Computed values

| Formula | Space group | Case | Method | V/N [Å³ per atom] |
|---|---|---|---|---|
| tetragonal AlGaO6W | P-421m | +0.5% isotropic strain within the (001) plane | PBE | 10.4 |